At the r2SCAN-L level, monoclinic V3GaO9 in C2/c (element: O) shows an average ¹⁷O isotropic shielding of -402 ppm and an intersite ¹⁷O chemical shielding spread of 105 ppm.